Computed values

| compound | space group | theory | result |
|---|---|---|---|
| Au$_{4}$Ag$_{2}$Pt$_{9}$ | P$\bar{1}$ | DFT-PBEsol | average distance from Ag to its 12 nearest neighbors 2.813 Å |
| Ag$_{5}$Lu | C2/m | DFT-r2SCAN | average distance from Ag to its 12 nearest neighbors 2.973 Å |
| Zr2V2CuAg3Ga8 | Fmm2 | DFT-r2SCAN | average distance from Ag to its 12 nearest neighbors 2.834 Å |
| AgIrAu10 | P-1 | DFT-PBEsol | average distance from Ag to its 12 nearest neighbors 2.866 Å |
| AlAu$_{4}$Ag$_{4}$ | Cm | DFT-r2SCAN | average distance from Ag to its 12 nearest neighbors 2.898 Å; average distance from Au to its 12 nearest neighbors 2.897 Å |
| Cu$_{10}$Au$_{5}$Ag | Immm | DFT-r2SCAN | average distance from Ag to its 12 nearest neighbors 2.718 Å |
| Cu$_{9}$AgAl$_{2}$Ni$_{3}$ | Cm | DFT-r2SCAN | average distance from Ag to its 12 nearest neighbors 2.614 Å; average distance from Al to its 12 nearest neighbors 2.593 Å |
| Ag$_{2}$Au$_{6}$Mn | C2/m | DFT-PBEsol | average distance from Ag to its 12 nearest neighbors 2.877 Å |
| Cu3Ag2Al4 | Imm2 | DFT-r2SCAN | average distance from Ag to its 12 nearest neighbors 2.733 Å |